DFT results

We ran PBEsol on the 1/2⟨111⟩ screw dislocation in Nb (space group Im-3m) (Burgers vector 1/2⟨111⟩, line along ⟨111⟩, dipole array with cores 24 Å apart) (remark: not checked against measurements) and found that its E$_c$ at r$_0$ = b is 0.189 eV/Å and its excess volume per unit length, ΔV/L is 1.6 Å³/Å.